formula, symmetry, case, method, remark, result
Zr2TaTe6, C2/m, -, r2SCAN+rVV10, doubtful: it includes the strain energy of another functional's geometry, formation energy -0.81 eV/atom
PuSbTe, "P4/nmm, #129", -, r²SCAN, -, net magnetic moment 1.63 μB/atom
Na2AuGaF6, C2/m, -1% biaxial strain in the (100) plane, r²SCAN, -, "energy relative to the unstrained cell 0.898 meV/atom; mean in-plane stress, positive in tension -0.649 GPa"
CoMoRu3Ti3, "P4mm, #99", under biaxial strain of +1% in the (100) plane, HSE, -, calculated band gap 0.00 eV